Calculated properties

Within r²SCAN+rVV10//rev-vdW-DF2, the reaction Rh(CH2CHCHCH2)(Cp)* + O* → Rh(cyclo[CCHCHCHCH])(CH2CHCHCH2)* + OH* on Rh(211) precovered with 7.9 O per nm² (in-plane cell area 1.78 nm²) (remark: the same calculation in rev-vdW-DF2 missed its lab check on clean surfaces' barriers; the layer rearranges into a higher form than its reference, and a lower one may exist; the barrier may be too high, as the path starts above the reactants' lowest state; the surface itself rearranges; the slab's lower magnetic state isn't used) is found to have a transition-state energy relative to the separately adsorbed reactants of 1.80 eV.